[HSE06] InAl2BN4 [P-42m]: calculated widest gap near the Fermi level = 3.340 eV, calculated gap between filled and empty levels = 3.340 eV
[r2SCAN] BaZn2Bi2 [P-3m1], (10-11) surface, 7.2 Å film: ionization potential = 3.77 eV
[r2SCAN] Co2ZrSi2 [I4/mmm], Ga(Zr) defect, 1 of 5 replaced: lattice constant a = 3.726 Å, lattice constant c = 9.640 Å, mean distance from the doped site to its 16 nearest neighbours = 2.988 Å, change in volume per atom = 0.747 %
[EV93] Fr2KNiF6 [I4/mmm]: largest spin moment on one atom = 0.793 μB
[PBEsol] Mg2Ir3Zn3 [Amm2]: density of states within about 0.4 eV of the Fermi level = 0.537 states/eV per atom
[Stillinger-Weber (force field)] CdZnHg2STe3 [Amm2]: bulk modulus = 48 GPa
[r2SCAN] NbO-type molybdenum mononitride, C(N) defect, 1 of 12 replaced: substitution energy = 2.32 eV
[PBEsol] Sc8Sn2Se3S3 [C2/m]: energy of formation = -1.50 eV per atom